DFT results

Lu2Si2S7 (space group C2/m, No. 12)
functional: PBEsol
theoretical energy gap: 1.41 eV

ordered Sn0.125Ge0.125Si0.75 (space group I-4, No. 82), +1.2% biaxial strain parallel to (100)
functional: r²SCAN-L
theoretical energy gap: 0.63 eV

layered hexagonal MoMgN2, under biaxial strain of +3% in the (0001) plane, other dimensions fixed
functional: optB88-vdW
theoretical energy gap: 0.34 eV

GaFeO4 (space group I4_1md, No. 109), +0.8% biaxial strain parallel to (001)
functional: HSE12s
theoretical energy gap: 0.00 eV

tetragonal BiOBr
functional: optB88-vdW
theoretical energy gap: 2.01 eV
experiment: band gap 2.6 eV (approximate value)

BiScPb2O6 (space group Fm-3m, No. 225)
functional: AK13
theoretical energy gap: 2.57 eV

Y8Pd (space group P-62m), -0.8% biaxial strain in the (0001) plane
functional: LDA
theoretical energy gap: 0.00 eV

RbAsH4 (space group C2, No. 5)
functional: HSE06
theoretical energy gap: 2.65 eV

BaNaP (space group F-43m, No. 216)
functional: HSE06
theoretical energy gap: 1.84 eV

PbCo2Mn (space group Fm-3m, No. 225), +1.5% uniaxial deformation along [001]
functional: MS-B86bl
theoretical energy gap: 0.00 eV

Ag2SrGeS2Se2 (space group P1, No. 1), -1% biaxial strain parallel to (010)
functional: PBEsol
remark: doubtful: the gap is so narrow that the bands may be crossed or inverted
theoretical energy gap: 0.10 eV

Cu3NiPt4 (space group P4/mmm, No. 123)
functional: MVS
theoretical energy gap: 0.00 eV